{"formula": "CaNi3Zn2", "sg": "P6/mmm", "xc": "r2SCAN meta-GGA", "unscreened plasma energy of free electrons [eV]": 4.85, "least unscreened plasma energy over polarisations [eV]": 3.29, "lowest plasmon [eV]": 7.35, "plasmonic quality −ε1/ε2 at 633 nm": 0.69, "sunlight absorbed by an opaque piece [%]": 37, "daylight through a 10 nm film [%]": 37}